At the HSE06 with spin–orbit coupling level, free holes in Ag2CaS2 (P-3m1) shows a peak thermoelectric power factor per relaxation time at room temperature of 16 ×10¹⁰ W/(m K² s), a peak thermoelectric power factor per relaxation time at 600 K of 42 ×10¹⁰ W/(m K² s) and a peak thermoelectric power factor per relaxation time at 900 K of 70 ×10¹⁰ W/(m K² s).